Calculated properties

An O atom (bonded to 1 In, 2 Ga and 1 Zn; 3.00 Å from the defect) at interstitial H (charge +1; as a hydroxyl; nearest metals Ga at 2.5 Å, Ga at 2.5 Å, In at 2.7 Å, In at 2.7 Å and In at 3.0 Å) in a-InGaZnO4 cooled at a rate of 3 × 10¹² K/s was studied in LAK on r2SCAN geometries (remark: such values missed their lab check; a learned potential made the glass), where its nuclear quadrupole coupling constant C_Q of ¹⁷O equals 3.20 MHz.